Sn$_3$SeTe$_2$ (P$\bar{3}$m1) ((0001)-plane biaxial strain: +2.4%) was studied in PET-OMAD-S (machine-learned potential) (remark: without LO-TO splitting), where its maximum zone-center phonon frequency (no LO-TO splitting) equals 132 cm^-1.
MnCrTe$_2$ (R3m) was studied in SCAN (remark: doubtful: it includes the strain energy of another functional's geometry), where its formation energy per atom equals -0.25 eV per atom.